Computed values

r²SCAN+rVV10 predicts that F adsorbed on clean Ag(111), coverage 27.8 nm⁻² (0.86 nm² cell) (remark: a rebuilt layer, which a real surface needn't reach) has a ⟨q_Bader⟩ before modification, surface Ag sites taking up 3 added F of 0.01 e, an average Bader charge on surface Ag atoms with 3 added F, after surface modification of 0.41 e, a starting mean length of the surviving Ag–Ag back bonds at surface Ag to which 3 added F will be bonded of 2.881 Å and a mean bond distance from surface Ag carrying 3 added F to its back-bonded Ag neighbours, intact bonds, after modification of 2.880 Å.
r²SCAN+rVV10 predicts that Br/ZrN(100) with 14.3 Br atoms nm⁻² adsorbed on the originally clean surface (0.84 nm² cell) (remark: a rebuilt layer, which a real surface needn't reach; its electronic state is in doubt) has a ⟨q_Bader⟩ before modification, surface Zr sites taking up 1 added Br of 1.91 e, an average Bader charge on surface Zr atoms with 1 added Br, after surface modification of 2.08 e, a starting mean length of the surviving Zr–N back bonds at surface Zr to which 1 added Br will be bonded of 2.288 Å and a final mean length of surviving Zr–N back bonds at surface Zr coordinated by 1 added Br of 2.280 Å.